GaAl7N8 (space group Amm2), neutral N vacancy (site 1 of 6), 48-atom cell by DD-r2SCANH => calculated gap between filled and empty levels 2.318 eV, net spin moment of the cell 1 μB, largest spin moment on one atom 0.092 μB